{"formula": "Li/In co-doped rocksalt ZnO with 25% Li and 25% In on the cation sites", "case": "σ = 0, single SQS configuration, Zn24Li12In12O48", "xc": "PBEsol", "remark": "not checked against measurements", "lattice constant a [Å]": 4.347}
{"formula": "rutile-structured TiO2 with 2 aluminum substituted for titanium and 1 missing oxygen atom per 8 formula units", "case": "(101) film strained to lattice-match RuO2, minimum-energy configuration among those sampled, P1 space group, ideal rutile coordinate system", "xc": "LDA", "remark": "not checked against measurements; the film keeps a shear from its dopants' order", "lattice constant a [Å]": 4.536, "lattice constant b [Å]": 4.431, "lattice constant c [Å]": 2.934}
{"formula": "HfO2", "sg": "Pca21, no. 29", "case": "polar orthorhombic structure, axes b < c < a", "xc": "r2SCAN", "lattice constant a [Å]": 5.237, "lattice constant b [Å]": 5.026, "lattice constant c [Å]": 5.052}
{"formula": "layered hexagonal (held flat) Al0.67Sc0.33N with C on 2.08% of the anion sites and O on 2.08% of the anion sites", "case": "σ = 0, single SQS configuration, Al32Sc16CN46O", "xc": "LDA", "remark": "not checked against measurements", "lattice constant a [Å]": 3.405, "lattice constant c [Å]": 4.249}
{"formula": "perovskite BaTiO3", "case": "(001) film clamped to the lattice of LaNiO3, space group P4mm, pseudocubic axes a ≤ b", "xc": "PBEsol", "remark": "not checked against measurements", "lattice constant a [Å]": 3.796, "lattice constant b [Å]": 3.796, "lattice constant c [Å]": 4.432, "volume per formula unit [Å³]": 63.85, "mean bond angle at the anions that join octahedra [degrees]": 167.4}
{"formula": "rock-salt MgO with 1 Nb for Mg and 3 Li for Mg in 16 formula units", "case": "lowest arrangement found, stress-free, space group Fmm2, pseudocubic axes a ≤ b ≤ c", "xc": "PBEsol", "remark": "not checked against measurements", "lattice constant a [Å]": 4.196, "lattice constant b [Å]": 4.236, "lattice constant c [Å]": 4.236, "volume per formula unit [Å³]": 18.82, "largest deviation of a cell angle from 90° [degrees]": 0.2}
{"formula": "zinc blende BeO", "case": "σ = 0", "xc": "LDA", "lattice constant a [Å]": 3.760}
{"formula": "perovskite SrZrO3 with 1 N and 1 F both substituting for O per 8 formula units", "case": "stress-free P1 cell, most stable ordering found, pseudocubic frame with a ≤ b ≤ c", "xc": "r²SCAN+rVV10", "remark": "not checked against measurements", "lattice constant a [Å]": 4.091, "lattice constant b [Å]": 4.097, "lattice constant c [Å]": 4.137, "volume per formula unit [Å³]": 69.33, "mean bond angle at the anions that join octahedra [degrees]": 155.3, "largest deviation of a cell angle from 90° [degrees]": 0.4}
{"formula": "AlN:Mg,Hf (8.33 and 8.33 cat%, respectively), layered hexagonal structure with the layers fixed flat", "case": "in-plane lattice fixed to that of wurtzite (0001) at -2% biaxial strain, one Al40Mg4Hf4N48 special quasirandom structure", "xc": "PBEsol", "remark": "not checked against measurements", "lattice constant a [Å]": 3.116, "lattice constant c [Å]": 4.581}
{"formula": "GaN:Mg,Sn (8.33 and 8.33 cat%, respectively), layered hexagonal structure with the layers fixed flat", "case": "σ = 0, single SQS configuration, Ga40Mg4Sn4N48", "xc": "r2SCAN", "remark": "not checked against measurements", "lattice constant a [Å]": 3.354, "lattice constant c [Å]": 4.723}
{"formula": "GaN:Li,Nb (4.17 and 4.17 cat%, respectively), layered hexagonal structure with the layers fixed flat", "case": "σ = 0, single SQS configuration, Ga44Li2Nb2N48", "xc": "r2SCAN", "remark": "not checked against measurements", "lattice constant a [Å]": 3.312, "lattice constant c [Å]": 4.746}
{"formula": "charge-compensated La/Si co-doped polar orthorhombic HfO2 (Pca2_1) with La on 12.5% and Si on 6.25% of cation sites and vacancies on 3.12% of O sites", "case": "σ = 0, single SQS configuration, Hf26La4Si2O62", "xc": "HSE06", "remark": "not checked against measurements", "lattice constant a [Å]": 5.279, "lattice constant b [Å]": 5.118, "lattice constant c [Å]": 5.143}